Computed values

terlinguaite (Hg₂OCl) was studied in DFT (r2SCAN), where its number of electrons in occupied 5d states per Hg atom equals 9.9, its mercury 5d band centre (filled states only, valence band top at zero) equals -5.58 eV, its number of electrons in occupied 2p states per O atom equals 5.2, its oxygen 2p band centre (filled states only, valence band top at zero) equals -2.46 eV, its number of electrons in occupied 3p states per Cl atom equals 5.7 and its chlorine 3p band centre (filled states only, valence band top at zero) equals -1.84 eV.
chalcopyrite CdSnSb₂ was studied in r2SCAN+rVV10, where its Fermi-level density of states g(EF) in the presence of SOC equals 0.001 per eV per atom.
titanium vanadium manganese arsenide (TiVMn₂As₄) (P2/m) was studied in DFT (r2SCAN), where its local magnetic moment on Ti equals 0.37 μB and its local magnetic moment on V equals 1.69 μB.
Tl5BiSe4 (C2/m) was studied in DFT (r2SCAN), where its r2SCAN band gap without spin-orbit coupling equals 0.50 eV.
Within DFT (r2SCAN), strontium aluminum phosphide (Sr₃Al₂P₄) (C2/c) is found to have an electron effective mass at 6° from c* of 0.60 m₀, an electron effective mass along b of 0.63 m₀ and an electron m* at 6° relative to the a axis of 1.5 m₀.
Within DFT (r2SCAN), BaCu3Zn (P21/m) is found to have an E_form of -0.06 eV per atom.
calcium bismuth oxide (Ca₂Bi₁₀O₁₇) (P1) was studied in r2SCAN+rVV10, where its ratio of bulk modulus to shear modulus equals 2.79, its longitudinal sound velocity equals 2.68 km s⁻¹, its shear-wave speed cs equals 1.32 km s⁻¹, its mean sound velocity vm equals 1.48 km s⁻¹, its θD equals 173 K and its κL,min equals 0.45 W/m-K.
intermetallic Pd₁₂Pt₃Zn (P4/mmm) was studied in DFT (r2SCAN), where its absolute local spin moment on Pd including SOC equals 0.14 μB, its absolute local spin moment on Pt including SOC equals 0.14 μB and its total spin moment M_spin with spin–orbit coupling (SOC) equals 2.03 μB per formula unit.
Within r2SCAN+U, strontium nickel iridium oxide (Sr₂NiIrO₆) (P1) is found to have a mean atoms-in-molecules (AIM) basin volume for Sr of 15.5 Å³, a mean atoms-in-molecules (AIM) basin volume for Ni of 8.3 Å³, a mean atoms-in-molecules (AIM) basin volume for Ir of 10.2 Å³ and a mean atoms-in-molecules (AIM) basin volume for O of 12.0 Å³.
calcium lanthanum nickel arsenide (CaLaNi₂As₂) (P-3m1) was studied in DFT (r2SCAN), where its CIELAB lightness L* equals 71, its a* (CIELAB colour) equals -1, its b* equals 14 and its chroma C* equals 15.
Within r2SCAN shifted to the HSE06 gap, AgCu₂PSe₄ (I-42m) is found to have a theoretical onset–gap separation (E_onset − E_gap) of 0.08 eV, an optical absorption edge at 10 μm⁻¹ (direct transitions only) of 1.99 eV, a direct-transition absorption coefficient α(589 nm) of 16 per μm and a theoretical maximum power conversion efficiency of a 0.5 μm thick solar cell from direct absorption of 30.7 %.
neodymium iridium hydride (NdIrH₆) (R-3m) was studied in DFT (r2SCAN) (remark: 4f levels left out), where its energy above the hull (EAH) equals 0.0 meV atom⁻¹, its D_calc equals 7.91 g/cm^3 and its SOC-corrected formation energy equals -0.550 eV per atom.
Within r2SCAN+rVV10, Sn₂SeS (Pmc2₁) is found to have an a-axis hole mass mh,a of 0.26 m₀, a mh* (∥ b) of 0.44 m₀ and a mh* along c of 1.1 m₀.
Cs₂SBr₆ (Fm-3m) was studied in r2SCAN+rVV10, where its E_form equals -0.99 eV per atom.
chromium antimonate (CrSbO₄) (P2₁/c) was studied in r2SCAN+U, where its unsigned quadrupole coupling constant (QCC) of Sb equals 162 MHz and its Sb NQR frequency ν_NQR (highest line) equals 48.3 MHz.
nickel gallium silicide (Ni₁₄GaSi) (P4/mmm) was studied in DFT (r2SCAN), where its theoretical electronic band gap equals 0.00 eV.